First-principles data

Crystal  Symmetry  System  Theory  Remark  Result
LuCuIn  P-62m, no. 189  -  MACE-MPA-0 (machine-learned potential)  -  lowest optical phonon at the zone centre (negative if imaginary) 62.85 cm⁻¹
Y3ScAl4  P4/mmm  Sn substituting for Al (8-fold site), 1 in 16  OFR2  doubtful: it includes the strain energy of another functional's geometry  substitution energy -0.22 eV
SrMgLaIn  F-43m, no. 216  (110) surface, 14.0-Å-thick slab  r2SCAN+rVV10  -  work function 3.28 eV
CaNi4Ga6  P-6m2, no. 187  -  PBEsol+DMFT  -  largest lasting moment of a d shell in the paramagnet 0.049 μB; largest instantaneous moment of a d shell 0.977 μB; mass enhancement of the quasiparticles 1.181
BaPd2Al3  Cmcm, no. 63  Pd-site Ag, 1/8 substitution  PBEsol  -  density of states within about 0.4 eV of the Fermi level 0.430 states/eV per atom
Pt6Ga8Si  R-3, no. 148  (0001) surface, 10.5-Å-thick slab  HSE06  -  computed band gap 0.00 eV
In2Ga3P2Sb3  Cm  -  PBEsol  -  lowest optical phonon at the zone centre (negative if imaginary) 36.24 cm⁻¹
Ti4In3  P63/m  -  PBEsol  -  elastic constant C33 174.9 GPa; elastic constant C44 18.55 GPa; Poisson's ratio (Hill average) 0.366; longitudinal speed of sound in a polycrystal 4.629 km/s; transverse speed of sound in a polycrystal 2.129 km/s; elastic Debye temperature 270.1 K
Na2ZnPH  P2_1/m, no. 11  (100) surface, 6.0-Å-thick slab  HSE06  -  surface energy 0.28 J/m²
Ba2MgAsSb  Cmc21  -  r2SCAN+rVV10+SOC  doubtful: it includes the strain energy of another functional's geometry  energy of formation -1.20 eV per atom
PbCdI4  C2/m, no. 12  -  vdW-DF-cx  -  mean electron mass 0.40 electron masses
Nb2CuAl3  P6_3/mmc, no. 194  Cu-site Pd, with 25% palladium  OFR2  -  density of states within about 0.4 eV of the Fermi level 0.370 states/eV per atom